compound	space group	method	remark	result
Nb2 O13 Se4(100)	Pc	r²SCAN	-	surface energy σ 0.5 J/m²
ZrMnIr	Imma	r²SCAN	-	largest atom-resolved magnetic moment 3.17 Bohr magnetons; saturation magnetization 0.00 T; unsigned degree of spin polarisation at E_F 0.00 %; energy change from FM to the most stable non-FM ordering -76 meV per magnetic atom
ordered Hg0.25Zn0.75S	Pmn21	HSE06	-	heat of formation -0.8 eV/atom
PrLuO3	Pnma	r2SCANh	4f levels left out	calculated E_gap 6.0 eV
C4 Hf3 Nb1	Pm-3m	r²SCAN	-	shear modulus μ 207 GPa; Young's modulus of elasticity 492 GPa
Gd3YO6	Ia-3	r²SCAN	-	B_0 143 GPa
Ge1 Si2 Te6	C2/c	AMSET without the carriers' screening of phonons (r2SCAN's bands fitted to HSE06's, with spin-orbit coupling)	-	POP share of the total hole scattering rate at 600 K (pure crystal) 92 %; ratio of the maximum p-type power factor along the best axis to the worst-axis power factor at the same carrier concentration (AMSET, 600 K) 1.5; maximum p-type power factor along the best axis at 600 K from AMSET 8.0 μW/(cm K²); AMSET electrical conductivity at 600 K for a hole concentration of 10¹⁹ cm⁻³ 57 S/cm; AMSET carrier mobility at a p-type doping level of 10¹⁹ cm⁻³ and T = 600 K 36 cm2/V·s
Bi3 S6 Y1	P21/m	strained cells' levels (r2SCAN, without spin-orbit coupling)	-	electron DP constant 1.9 eV
Au1 O1 Sc3	Imma	HSE06	-	calculated E_gap 0.0 eV
Al2 Si1 Te1	I-42d	derived from AMSET without the carriers' screening of phonons (r2SCAN's bands fitted to HSE06's, with spin-orbit coupling), and from the phonons' Boltzmann equation (r2SCAN+rVV10)	-	ZT_max (p-type, T = 900 K, κ_ph scaled from 300 K) 0.55
O6 Sn2 Ti1	P42/mnm	r²SCAN	-	lattice thermal conductivity along the a axis at room temperature from the Boltzmann transport equation with r2SCAN 17.65 W/(m K); κ_lat,b (300 K, BTE, r2SCAN) 17.65 W/(m K); phonon thermal conductivity along the c axis at room temperature from r2SCAN Boltzmann transport calculations 21.08 W/(m K); Λ_50 at room temperature (phonon BTE, r2SCAN) 63.0 nm; isotropic average of the lattice thermal conductivity tensor at room temperature without isotopic disorder (phonon Boltzmann equation, r2SCAN meta-GGA) 19.26 W/(m K); four-phonon contribution to the total scattering rate of heat-carrying phonons at room temperature (BTE, r2SCAN) 4.0 %
Au1 Ga2 Ti1	P4/mmm	r²SCAN	-	shear modulus μ 50 GPa; Young's modulus of elasticity 133 GPa